Relaxed structures from a DFT study of Mo5Si3 (I4/mcm); W5Si3-type structure, in shear on (010) along [001]

They can include metastable forms, forms that only their symmetry keeps from distorting, and reference structures, such as a clean host or a free molecule. Many lattices were held, and may come from another functional.

The crystal (Mo5Si3), relaxed in r2SCAN with the lattice free:
{"group": "I4/mcm", "cell": {"a": 9.641, "c": 4.894}, "sites": [["Mo", "4b", 0, 0.5, 0.25], ["Mo", "16k", 0.0769, 0.224, 0], ["Si", "4a", 0, 0, 0.25], ["Si", "8h", 0.1672, 0.3328, 0.5]]}

The crystal (Mo5Si3), relaxed in r2SCAN with its shear strain held at 1.4% and its other strains free:
{"group": "C2/c", "cell": {"a": 10.753, "b": 9.641, "c": 4.894, "beta": 116.27}, "sites": [["Mo", "4e", 0, 0.4997, 0.75], ["Mo", "8f", 0.0769, 0.224, 0.0765], ["Mo", "8f", 0.224, 0.0769, 0.7239], ["Si", "4e", 0, 0.0001, 0.75], ["Si", "8f", 0.1672, 0.3328, 0.666]]}

The crystal (Mo5Si3), relaxed in r2SCAN with its shear strain held at 3.5% and its other strains free:
{"group": "C2/c", "cell": {"a": 10.668, "b": 9.641, "c": 4.896, "beta": 115.29}, "sites": [["Mo", "4e", 0, 0.4993, 0.75], ["Mo", "8f", 0.0771, 0.2239, 0.0762], ["Mo", "8f", 0.2241, 0.0767, 0.7237], ["Si", "4e", 0, 0.0002, 0.75], ["Si", "8f", 0.1671, 0.3326, 0.6642]]}

The crystal (Mo5Si3), relaxed in r2SCAN with its shear strain held at 7% and its other strains free:
{"group": "C2/c", "cell": {"a": 10.541, "b": 9.636, "c": 4.899, "beta": 113.63}, "sites": [["Mo", "4e", 0, 0.4986, 0.75], ["Mo", "8f", 0.0779, 0.2238, 0.0761], ["Mo", "8f", 0.2245, 0.0761, 0.724], ["Si", "4e", 0, 0.0004, 0.75], ["Si", "8f", 0.1665, 0.3319, 0.6602]]}

The crystal (Mo5Si3), relaxed in r2SCAN with its shear strain held at 10.5% and its other strains free:
{"group": "C2/c", "cell": {"a": 10.43, "b": 9.629, "c": 4.906, "beta": 111.92}, "sites": [["Mo", "4e", 0, 0.4982, 0.25], ["Mo", "8f", 0.0792, 0.2236, 0.5762], ["Mo", "8f", 0.2252, 0.0752, 0.2246], ["Si", "4e", 0, 0.0005, 0.25], ["Si", "8f", 0.1655, 0.3308, 0.1555]]}

The crystal (Mo5Si3), relaxed in r2SCAN with its shear strain held at 14% and its other strains free:
{"group": "C2/c", "cell": {"a": 10.333, "b": 9.615, "c": 4.919, "beta": 110.21}, "sites": [["Mo", "4e", 0, 0.4979, 0.75], ["Mo", "8f", 0.0813, 0.2233, 0.0762], ["Mo", "8f", 0.2259, 0.0737, 0.7253], ["Si", "4e", 0, 0.0004, 0.75], ["Si", "8f", 0.164, 0.3292, 0.6493]]}

The crystal (Mo5Si3), relaxed in r2SCAN with its shear strain held at 17.5% and its other strains free:
{"group": "C2/c", "cell": {"a": 10.245, "b": 9.593, "c": 4.941, "beta": 108.52}, "sites": [["Mo", "4e", 0, 0.4978, 0.25], ["Mo", "8f", 0.0845, 0.2231, 0.5759], ["Mo", "8f", 0.2268, 0.0713, 0.2253], ["Si", "4e", 0, 0.0004, 0.75], ["Si", "8f", 0.1619, 0.3268, 0.1411]]}

The crystal (Mo5Si3), relaxed in r2SCAN with its shear strain held at 21% and its other strains free:
{"group": "C2/c", "cell": {"a": 10.17, "b": 9.561, "c": 4.97, "beta": 106.83}, "sites": [["Mo", "4e", 0, 0.4983, 0.75], ["Mo", "8f", 0.0887, 0.2232, 0.0751], ["Mo", "8f", 0.2279, 0.0678, 0.7246], ["Si", "4e", 0, 0.0021, 0.25], ["Si", "8f", 0.1592, 0.3233, 0.6319]]}

The crystal (Mo5Si3), relaxed in r2SCAN with its shear strain held at 28% and its other strains free:
{"group": "C2/c", "cell": {"a": 10.107, "b": 9.473, "c": 5.011, "beta": 103.22}, "sites": [["Mo", "4e", 0, 0.4993, 0.75], ["Mo", "8f", 0.0961, 0.2263, 0.0728], ["Mo", "8f", 0.2318, 0.0583, 0.7258], ["Si", "4e", 0, 0.0056, 0.25], ["Si", "8f", 0.1559, 0.3137, 0.6144]]}

The crystal (Mo5Si3), relaxed in r2SCAN with its shear strain held at 24.5% and its other strains free:
{"group": "C2/c", "cell": {"a": 10.127, "b": 9.518, "c": 4.994, "beta": 105.07}, "sites": [["Mo", "4e", 0, 0.4987, 0.75], ["Mo", "8f", 0.0927, 0.2246, 0.0742], ["Mo", "8f", 0.2296, 0.0633, 0.7256], ["Si", "4e", 0, 0.004, 0.25], ["Si", "8f", 0.1573, 0.3189, 0.6224]]}

The crystal (Mo5Si3), relaxed in r2SCAN with its shear strain held at 31.5% and its other strains free:
{"group": "C2/c", "cell": {"a": 10.124, "b": 9.399, "c": 5.02, "beta": 101.29}, "sites": [["Mo", "4e", 0, 0.4983, 0.75], ["Mo", "8f", 0.0997, 0.229, 0.5712], ["Mo", "8f", 0.2314, 0.0512, 0.2085], ["Si", "4e", 0, 0.0068, 0.75], ["Si", "8f", 0.1533, 0.3073, 0.1089]]}

The crystal (Mo5Si3), relaxed in PBEsol with the lattice free:
{"group": "I4/mcm", "cell": {"a": 9.608, "c": 4.872}, "sites": [["Mo", "4b", 0, 0.5, 0.25], ["Mo", "16k", 0.0767, 0.2244, 0], ["Si", "4a", 0, 0, 0.25], ["Si", "8h", 0.1675, 0.3325, 0.5]]}

The crystal (Mo5Si3), relaxed in PBEsol with its shear strain held at 1.4% and its other strains free:
{"group": "C2/c", "cell": {"a": 10.713, "b": 9.608, "c": 4.872, "beta": 116.24}, "sites": [["Mo", "4e", 0, 0.4997, 0.75], ["Mo", "8f", 0.0767, 0.2244, 0.0762], ["Mo", "8f", 0.2244, 0.0766, 0.7243], ["Si", "4e", 0, 0.0001, 0.75], ["Si", "8f", 0.1675, 0.3325, 0.6663]]}

The crystal (Mo5Si3), relaxed in PBEsol with its shear strain held at 3.5% and its other strains free:
{"group": "C2/c", "cell": {"a": 10.628, "b": 9.607, "c": 4.873, "beta": 115.27}, "sites": [["Mo", "4e", 0, 0.4993, 0.25], ["Mo", "8f", 0.0768, 0.2243, 0.5757], ["Mo", "8f", 0.2245, 0.0765, 0.2243], ["Si", "4e", 0, 0.0001, 0.25], ["Si", "8f", 0.1674, 0.3323, 0.1644]]}

The crystal (Mo5Si3), relaxed in PBEsol with its shear strain held at 7% and its other strains free:
{"group": "C2/c", "cell": {"a": 10.502, "b": 9.601, "c": 4.877, "beta": 113.6}, "sites": [["Mo", "4e", 0, 0.4987, 0.75], ["Mo", "8f", 0.0776, 0.2242, 0.0752], ["Mo", "8f", 0.225, 0.0758, 0.7247], ["Si", "4e", 0, 0.0002, 0.75], ["Si", "8f", 0.1668, 0.3316, 0.6604]]}

The crystal (Mo5Si3), relaxed in PBEsol with its shear strain held at 10.5% and its other strains free:
{"group": "C2/c", "cell": {"a": 10.391, "b": 9.593, "c": 4.884, "beta": 111.89}, "sites": [["Mo", "4e", 0, 0.4981, 0.25], ["Mo", "8f", 0.0789, 0.2239, 0.5753], ["Mo", "8f", 0.2257, 0.0748, 0.2256], ["Si", "4e", 0, 0.0003, 0.25], ["Si", "8f", 0.1658, 0.3304, 0.1557]]}

The crystal (Mo5Si3), relaxed in PBEsol with its shear strain held at 14% and its other strains free:
{"group": "C2/c", "cell": {"a": 10.296, "b": 9.578, "c": 4.896, "beta": 110.17}, "sites": [["Mo", "4e", 0, 0.4978, 0.25], ["Mo", "8f", 0.0809, 0.2237, 0.5754], ["Mo", "8f", 0.2266, 0.0733, 0.2268], ["Si", "4e", 0, 0.0003, 0.25], ["Si", "8f", 0.1645, 0.3287, 0.1496]]}

The crystal (Mo5Si3), relaxed in PBEsol with its shear strain held at 17.5% and its other strains free:
{"group": "C2/c", "cell": {"a": 10.209, "b": 9.554, "c": 4.919, "beta": 108.49}, "sites": [["Mo", "4e", 0, 0.4977, 0.25], ["Mo", "8f", 0.0841, 0.2236, 0.5752], ["Mo", "8f", 0.2276, 0.0708, 0.2273], ["Si", "4e", 0, 0.0004, 0.75], ["Si", "8f", 0.1623, 0.3262, 0.1411]]}

The crystal (Mo5Si3), relaxed in PBEsol with its shear strain held at 21% and its other strains free:
{"group": "C2/c", "cell": {"a": 10.134, "b": 9.518, "c": 4.949, "beta": 106.81}, "sites": [["Mo", "4e", 0, 0.4982, 0.25], ["Mo", "8f", 0.0886, 0.2238, 0.5745], ["Mo", "8f", 0.2286, 0.067, 0.226], ["Si", "4e", 0, 0.002, 0.75], ["Si", "8f", 0.1594, 0.3225, 0.1311]]}

The crystal (Mo5Si3), relaxed in PBEsol with its shear strain held at 28% and its other strains free:
{"group": "C2/c", "cell": {"a": 10.07, "b": 9.423, "c": 4.992, "beta": 103.21}, "sites": [["Mo", "4e", 0, 0.4992, 0.25], ["Mo", "8f", 0.0965, 0.2269, 0.5721], ["Mo", "8f", 0.2324, 0.0572, 0.2261], ["Si", "4e", 0, 0.0056, 0.75], ["Si", "8f", 0.1554, 0.3127, 0.1131]]}

The crystal (Mo5Si3), relaxed in PBEsol with its shear strain held at 24.5% and its other strains free:
{"group": "C2/c", "cell": {"a": 10.089, "b": 9.472, "c": 4.974, "beta": 105.05}, "sites": [["Mo", "4e", 0, 0.4986, 0.75], ["Mo", "8f", 0.093, 0.2252, 0.0735], ["Mo", "8f", 0.2304, 0.0623, 0.7265], ["Si", "4e", 0, 0.0041, 0.25], ["Si", "8f", 0.1572, 0.3178, 0.6211]]}

The crystal (Mo5Si3), relaxed in PBEsol with its shear strain held at 31.5% and its other strains free:
{"group": "C2/c", "cell": {"a": 10.1, "b": 9.333, "c": 5.001, "beta": 101.27}, "sites": [["Mo", "4e", 0, 0.4982, 0.75], ["Mo", "8f", 0.1007, 0.2303, 0.5708], ["Mo", "8f", 0.2314, 0.0498, 0.2061], ["Si", "4e", 0, 0.0069, 0.75], ["Si", "8f", 0.1521, 0.3063, 0.1068]]}

The crystal (Mo5Si3), relaxed in RPBE with the lattice free:
{"group": "I4/mcm", "cell": {"a": 9.722, "c": 4.941}, "sites": [["Mo", "4b", 0, 0.5, 0.25], ["Mo", "16k", 0.0768, 0.2242, 0], ["Si", "4a", 0, 0, 0.25], ["Si", "8h", 0.1672, 0.3328, 0.5]]}

The crystal (Mo5Si3), relaxed in RPBE with its shear strain held at 1.4% and its other strains free:
{"group": "C2/c", "cell": {"a": 10.845, "b": 9.722, "c": 4.941, "beta": 116.3}, "sites": [["Mo", "4e", 0, 0.4997, 0.25], ["Mo", "8f", 0.0769, 0.2242, 0.5765], ["Mo", "8f", 0.2242, 0.0768, 0.224], ["Si", "4e", 0, 0.0001, 0.25], ["Si", "8f", 0.1672, 0.3328, 0.1659]]}

The crystal (Mo5Si3), relaxed in RPBE with its shear strain held at 3.5% and its other strains free:
{"group": "C2/c", "cell": {"a": 10.76, "b": 9.72, "c": 4.943, "beta": 115.32}, "sites": [["Mo", "4e", 0, 0.4993, 0.75], ["Mo", "8f", 0.077, 0.2241, 0.0761], ["Mo", "8f", 0.2243, 0.0766, 0.724], ["Si", "4e", 0, 0.0002, 0.75], ["Si", "8f", 0.167, 0.3326, 0.664]]}

The crystal (Mo5Si3), relaxed in RPBE with its shear strain held at 7% and its other strains free:
{"group": "C2/c", "cell": {"a": 10.632, "b": 9.716, "c": 4.948, "beta": 113.66}, "sites": [["Mo", "4e", 0, 0.4985, 0.75], ["Mo", "8f", 0.0778, 0.2239, 0.0758], ["Mo", "8f", 0.2247, 0.076, 0.7244], ["Si", "4e", 0, 0.0003, 0.75], ["Si", "8f", 0.1665, 0.3319, 0.6601]]}

The crystal (Mo5Si3), relaxed in RPBE with its shear strain held at 10.5% and its other strains free:
{"group": "C2/c", "cell": {"a": 10.521, "b": 9.706, "c": 4.955, "beta": 111.96}, "sites": [["Mo", "4e", 0, 0.498, 0.25], ["Mo", "8f", 0.079, 0.2236, 0.576], ["Mo", "8f", 0.2254, 0.075, 0.2252], ["Si", "4e", 0, 0.0005, 0.25], ["Si", "8f", 0.1656, 0.3307, 0.1554]]}

The crystal (Mo5Si3), relaxed in RPBE with its shear strain held at 14% and its other strains free:
{"group": "C2/c", "cell": {"a": 10.423, "b": 9.692, "c": 4.969, "beta": 110.25}, "sites": [["Mo", "4e", 0, 0.4977, 0.75], ["Mo", "8f", 0.0812, 0.2235, 0.076], ["Mo", "8f", 0.2263, 0.0734, 0.726], ["Si", "4e", 0, 0.0003, 0.75], ["Si", "8f", 0.1641, 0.3291, 0.6489]]}

The crystal (Mo5Si3), relaxed in RPBE with its shear strain held at 17.5% and its other strains free:
{"group": "C2/c", "cell": {"a": 10.336, "b": 9.67, "c": 4.991, "beta": 108.56}, "sites": [["Mo", "4e", 0, 0.4976, 0.75], ["Mo", "8f", 0.0844, 0.2233, 0.0759], ["Mo", "8f", 0.2271, 0.0711, 0.7264], ["Si", "4e", 0, 0.0005, 0.25], ["Si", "8f", 0.1619, 0.3268, 0.6407]]}

The crystal (Mo5Si3), relaxed in RPBE with its shear strain held at 21% and its other strains free:
{"group": "C2/c", "cell": {"a": 10.263, "b": 9.635, "c": 5.021, "beta": 106.87}, "sites": [["Mo", "4e", 0, 0.498, 0.75], ["Mo", "8f", 0.0887, 0.2234, 0.0755], ["Mo", "8f", 0.2281, 0.0676, 0.7254], ["Si", "4e", 0, 0.0019, 0.25], ["Si", "8f", 0.1592, 0.3233, 0.6313]]}

The crystal (Mo5Si3), relaxed in RPBE with its shear strain held at 28% and its other strains free:
{"group": "C2/c", "cell": {"a": 10.202, "b": 9.546, "c": 5.061, "beta": 103.25}, "sites": [["Mo", "4e", 0, 0.4992, 0.25], ["Mo", "8f", 0.0963, 0.2267, 0.5735], ["Mo", "8f", 0.2318, 0.0584, 0.2262], ["Si", "4e", 0, 0.0057, 0.75], ["Si", "8f", 0.1556, 0.3142, 0.1144]]}

The crystal (Mo5Si3), relaxed in RPBE with its shear strain held at 31.5% and its other strains free:
{"group": "C2/c", "cell": {"a": 10.233, "b": 9.463, "c": 5.066, "beta": 101.29}, "sites": [["Mo", "4e", 0, 0.4982, 0.75], ["Mo", "8f", 0.1001, 0.2298, 0.572], ["Mo", "8f", 0.2306, 0.0513, 0.2073], ["Si", "4e", 0, 0.007, 0.75], ["Si", "8f", 0.1526, 0.3079, 0.1088]]}

The crystal (Mo5Si3), relaxed in RPBE with its shear strain held at 24.5% and its other strains free:
{"group": "C2/c", "cell": {"a": 10.22, "b": 9.592, "c": 5.044, "beta": 105.1}, "sites": [["Mo", "4e", 0, 0.4985, 0.75], ["Mo", "8f", 0.093, 0.225, 0.0747], ["Mo", "8f", 0.2298, 0.0632, 0.7263], ["Si", "4e", 0, 0.004, 0.25], ["Si", "8f", 0.1571, 0.319, 0.6219]]}
